Simulation summary

DFT (r2SCAN) predicts that the (110) surface of RuO2 (space group P42/mnm) (9.5 Å film) has a mean distance to the nearest neighbour of 1.915 Å, a distance between the film's outermost nuclei of 8.664 Å and a shortest distance between two atoms of 1.861 Å.

rev-vdW-DF2 gives a neutral H interstitial defect in MgPt6Pd (space group Fm-3m, No. 225) (32-atom cell, μ_i = μ_i(pure element)) (remark: doubtful: it includes the strain energy of another functional's geometry) a formation energy of 0.7 eV.

DFT (r2SCAN) gives Ba3Ti2SnO9 (space group Cmm2, No. 35) a lattice constant a of 5.688 Å, a lattice constant b of 17.07 Å and a lattice constant c of 4.132 Å.

DFT (r2SCAN) gives Ag on the Pt site in Pt2ZnGa2 (space group P-3m1, No. 164) (dopant: Ag, 8.33%) a lattice constant a of 4.266 Å, a lattice constant c of 5.170 Å, a mean distance from the doped site to its 11 nearest neighbours of 2.771 Å and a change in volume per atom of 0.872 %.

DFT (r2SCAN) gives FeSi2 (space group Fm-3m, No. 225) a calculated band gap of 0.0 eV. Experimentally, FeSi2 (β, Cmce) has a band gap of 0.85 eV (direct, approximate).

r²SCAN+SOC predicts that the (001) face of MoIr2 (space group I41/amd, No. 141) (t_film = 11.5 Å) (remark: doubtful: it includes the strain energy of another functional's geometry) has a surface energy of 3.5 J/m2.

hybrid DFT (HSE06) predicts that the (001) face of GdS2 (space group P21/c, No. 14) (t_film = 11.6 Å) has a net magnetic moment of 2.3 μB/atom.

N12 predicts that the (100) face of Fe2Sn13 (space group P-1, No. 2) (t_film = 13.6 Å) has a work function of 3.8 eV.

DFT (PBEsol) predicts that W3PN2 (space group R32, No. 155) (remark: doubtful: the cell and its end members may not have kept one structure) has an energy of mixing from WN and WP in the P-6m2 structure of 263.4 meV/atom.

PET-MAD-S 1.6 (machine-learned potential) gives C substituting for Si in Ge5Si (space group P31m) (1 in 6) a substitution energy of 2.0 eV.

hybrid DFT (HSE06) gives Mg4BC (space group P3m1, No. 156) (remark: doubtful: the cell and its end members may not have kept one structure) an energy of mixing from Mg2B and Mg2C in the P-3m1 structure of -163.1 meV/atom.

hybrid DFT (HSE06) predicts that a neutral O vacancy in a sheet of AlOCl (24-atom cell, from the pure elements) (remark: doubtful: it includes the strain energy of another functional's geometry) has a formation energy of 6.7 eV.

WC gives the (111) face of WIr3 (space group Pm-3m, No. 221) (t_film = 8.9 Å) a work function of 5.4 eV.

r²SCAN+SOC predicts that the (110) face of Mg2PdBi (space group P4/mmm, No. 123) (t_film = 7.0 Å) has a density of states within about 0.2 eV of the Fermi level of 0.270 states/eV per atom.

DFT (PBEsol) gives Na4BaAs2 (space group R-3m, No. 166) (remark: without LO-TO splitting) a highest zone-center phonon frequency of 215 cm-1.

hybrid DFT (HSE06) gives Ge substituting for Al in ZrNbAlC (space group P63mc) (1 in 8) (remark: doubtful: it includes the strain energy of another functional's geometry) a substitution energy of -0.2 eV.

DFT (r2SCAN) gives Ge on the Ga site in HfMn4Ga (space group F-43m, No. 216) (substitution level 1/4) (remark: doubtful: the cells may be in different spin or electronic states, so their differences needn't come from the stated change) a lattice constant a of 6.986 Å, a mean distance from the doped site to its 16 nearest neighbours of 2.932 Å and a change in volume per atom of 8.506 %.

optB88-vdW gives Ti2Co3Ir3 (space group R-3m, No. 166) a volume of 13 Å³/atom.

DFT (PBEsol) predicts that Sn on the Ge site in CoNiGe4 (space group Fmmm, No. 69) (substitution level 1/16) has a lattice constant a of 8.173 Å, a lattice constant b of 8.138 Å, a lattice constant c of 10.25 Å, a mean distance from the doped site to its 13 nearest neighbours of 2.867 Å and a change in volume per atom of 2.079 %.

DFT-LDA gives a slab model of the (001) surface of HfCrP (thickness ≈ 8 Å, Fe substituted for the outermost Hf) a density of states within about 0.2 eV of the Fermi level of 0.868 states/eV per atom and a largest spin moment on one atom of 0.000 μB.

r²SCAN+SOC gives the (010) face of RhCu5 (space group C2/m, No. 12) (t_film = 3.6 Å) a density of states within about 0.2 eV of the Fermi level of 0.589 states/eV per atom.

DFT (PBEsol) predicts that Rh7Co2 (space group P-31m, No. 162) (remark: not the ground state) has a lowest optical phonon at the zone centre (negative if imaginary) of 107.1 cm⁻¹.

DFT (r2SCAN) predicts that LuB2C (space group Pbam, No. 55) has a volume of 10 Å³/atom.

PBEsol+DMFT gives neutral interstitial Sr in LiSrCrF6 (space group P312, No. 149) (27 atoms per supercell) a largest lasting moment of a d shell in the paramagnet of 3.933 μB and a largest instantaneous moment of a d shell of 3.960 μB.